Calculated properties

CuGaC4P3N (R3m) / GAM (remark: doubtful: it includes the strain energy of another functional's geometry) / ΔH_mix relative to CuGaC4N4 (P-43m) and CuGaC4P4 (P-43m) -23.40 meV per atom